First-principles data

Q: What does HSE06 give for MoAuZn (#99)?
A: The DOS within ~0.2 eV of E$_{F}$ is 0.497 states/eV per atom, the G$_{VRH}$ is 51.08 GPa, the aggregate Young's modulus Y (VRH) is 138.8 GPa, the elastic stiffness c11 is 307.7 GPa, the elastic stiffness c12 is 80.70 GPa and the elastic stiffness c13 is 127.2 GPa.